Compound  Space group  System  Functional  Remark  Result  experiment
tetragonal Ga₂Al₄P₃Sb₃  No. 115  P-4m2 chemical order, 44% hetero-pairs  PBEsol  -  energy relative to the P-4m2 ordering with 22% unlike pairs 0.966 meV atom⁻¹  -
HfZrSTeSe2  Pm  -1.5% biaxial strain in the (100) plane  HSE06+D3(BJ)  doubtful  computed E_g 0.28 eV  -
monoclinic Pb₅Si₄C₃  No. 6  at 0.5 GPa  PET-OMat-S (machine-learned potential)  -  cell volume per atom 23.8 Å^3/atom  -
Co3Ni2  P4/mmm  +2.25% biaxial strain in the (110) plane, other dimensions held  PBEsol  -  magnetic moment per atom 1.27 μB/atom  unstrained Co0.6Ni0.4 (alloy, Fm-3m): saturation moment per atom = 1.33 μB
rhombohedral Ba₄BiO₆  No. 167  +2.4% equibiaxial strain in (10-10)  HSE06  -  density of electronic states g(E) within roughly 0.4 eV on either side of the Fermi level 0.227 states/eV per atom; strain energy per atom 8.759 meV atom⁻¹; ⟨σ_∥⟩ (tension positive) 2.930 GPa  -
rhombohedral Ba₄TiRu₃O₁₂  No. 166  at 7.5 GPa  r2SCAN  doubtful: the average over energy may be far from the value at the Fermi level itself, and can even change the other way  density of electronic states g(E) within roughly 0.4 eV on either side of the Fermi level 0.298 states/eV per atom; spin polarisation of the electronic states near the Fermi level -53.57 %  -
monoclinic Co₂Pd₂Ni₃  No. 12  -  vdW-DF  -  density of electronic states g(E) within roughly 0.2 eV on either side of the Fermi level 1.028 states/eV per atom; spin polarisation of the electronic states near the Fermi level -75.51 %; largest atomic spin magnetic moment 1.808 μB  -
RhPt8  I4/mmm  -1.5% uniaxial strain along [001]  r2SCAN  -  average lateral strain 0.635 %  -
triclinic C₄H₈N₁₀O₈  No. 2  at 1 GPa  r²SCAN+D3(BJ)  -  lowest zone-center optical phonon frequency (negative if imaginary) 57.78 cm⁻¹  -
hexagonal ErSH  No. 187  -  v2-sregTM  -  density of electronic states g(E) within roughly 0.2 eV on either side of the Fermi level 0.738 states/eV per atom; mean magnitude of the group velocity on the Fermi surface 0.430 10⁵ m/s; spin polarisation of the electronic states near the Fermi level -98.44 %; largest atomic spin magnetic moment 2.962 μB  -
orthorhombic CrTe₅  No. 63  -  r²SCAN+rVV10  -  magnetic moment per atom 0.35 μB/atom  -
HfHgGa2  P4/mmm  -  HSE06  -  computed E_g 0.00 eV  -
tetragonal Lu₂NiAl₄Si₂  No. 139  -  PBEsol  -  formation energy per atom -0.60 eV/atom  -
monoclinic MgZn₂Cl₆  No. 12  -1.5% equibiaxial strain in (001)  rVV10  doubtful  m_h* (harmonic average over directions) 1.465 mₑ  -
hexagonal NbMoIr₆  No. 187  [1-100] axis strained uniaxially by +0.8%  PBEsol  -  strain energy per atom 1.504 meV atom⁻¹; uniaxial stress (+ tensile, − compressive) 4.314 GPa  -
orthorhombic GdPdAl  No. 62  -  PET-OMat-S (machine-learned potential)  -  formation energy per atom -0.86 eV/atom  -
HfWS2Se2  Cm  -  HSE06  -  computed E_g 0.00 eV  -
rhombohedral Al₆BP₇  No. 160  -  r2SCAN  -  formation energy per atom -0.58 eV/atom  -
hexagonal FeNi₇  No. 187  -  PBEsol  -  magnetic moment per atom 0.88 μB/atom  -
cubic Sc₃BiN  No. 221  -  r2SCAN  -  polycrystalline Poisson's ratio ν (Hill average) 0.295; longitudinal sound speed in the polycrystalline material 5.165 km s⁻¹; v_t (polycrystal) 2.785 km s⁻¹; θ_D from elastic constants 352.6 K  -
rhombohedral Sb₂Te₃  -  -  evGW0@r²SCAN  -  computed E_g 0.36 eV  band gap = 0.3 eV (300 K)
C2H4O2SSe  Pc  at 3 GPa  r²SCAN+rVV10+SOC  -  computed direct band gap 3.338 eV  -
rhombohedral RbHg₄P₃  No. 166  -  r2SCAN  -  formation energy per atom 0.03 eV/atom  -
AgYPo2  R-3m  -  r²SCANh  -  computed direct band gap 1.961 eV  -